DFT results

- gaseous LaCl2(NCO), name: dichloro(isocyanato)lanthanum: ωB97X-D3(BJ) La-Cl distance (center to ligand) 2.600 Å, La-N distance 2.302 Å, Cl-La-Cl angle 120 degrees, Cl-La-N angle 119 degrees
- gaseous LaCl2Br, name: bromodichlorolanthanum: ωB97X-D3(BJ) La-Cl distance (center to ligand) 2.591 Å, La-Br distance 2.736 Å, smallest Br-La-Cl angle 119 degrees, largest Br-La-Cl angle 120 degrees, Cl-La-Cl angle 119 degrees
- gaseous LaCl2(NEtMe), name: dichloro(ethylmethylamido)lanthanum: ωB97X-D3(BJ) La-Cl distance (center to ligand) 2.630 Å, La-N distance 2.248 Å, Cl-La-Cl angle 123 degrees, smallest Cl-La-N angle 115 degrees, largest Cl-La-N angle 122 degrees
- gaseous LaCl2(NHMe)⁺, doublet, cation of: dichloro(methylamido)lanthanum: ωB97X-D3(BJ) La-Cl distance (center to ligand) 2.528 Å, La-N distance 2.561 Å, Cl-La-Cl angle 113 degrees, smallest Cl-La-N angle 92 degrees, largest Cl-La-N angle 93 degrees
- gaseous LaCl3(SMe2), name: trichloro(dimethyl sulfide)lanthanum: ωB97X-D3(BJ) La-Cl distance (center to ligand) 2.619 Å, La-S distance 2.898 Å, smallest Cl-La-Cl angle 118 degrees, largest Cl-La-Cl angle 124 degrees, smallest Cl-La-S angle 88 degrees, largest Cl-La-S angle 90 degrees
- gaseous LaCl2(NHtBu): PBE0-D3(BJ) La-Cl distance (centre to ligand) 2.612 Å, La-N distance (centre to ligand) 2.206 Å, intrinsic atomic orbital charge on the central La 1.17 e, Bader charge on the central La 2.07 e
- gaseous LaCl2⁻, singlet, anion of: lanthanum dichloride: ωB97X-D3(BJ) La-Cl distance (center to ligand) 2.641 Å, Cl-La-Cl angle 127 degrees
- gaseous LaCl3(C2H4): PBE0-D3(BJ) La-Cl distance (centre to ligand) 2.591 Å, shortest La-C distance (centre to ligand) 3.063 Å, longest La-C distance (centre to ligand) 3.067 Å, intrinsic atomic orbital charge on the central La 1.14 e, Bader charge on the central La 2.08 e
- gaseous LaCl3(OMe2): PBE0-D3(BJ) La-Cl distance (centre to ligand) 2.605 Å, La-O distance (centre to ligand) 2.475 Å, intrinsic atomic orbital charge on the central La 1.14 e, Bader charge on the central La 2.12 e